| crystal | system | method | remark | ⁴⁷Ti quadrupolar coupling constant [MHz] |
|---|---|---|---|---|
| anatase (O$_2$Ti) | Co on the Ti site ($\mathrm{Co_{Ti}}$), charge +2, spin 3/2, about C1 symmetry, nucleus: Ti with 6 O at 1.86 to 2.32 Å, 3.13 Å from the atom with the most spin | PBEsol on HSE06 geometries | not checked against measurements; a lower, rearranged state exists; another electronic state than HSE06's | 24.4 |